NbPt6Si6 in P6/mmm, hexagonal, under 10 GPa pressure; CHGNet 0.3.0 (machine-learned potential); volume: 14.8 Å³ per atom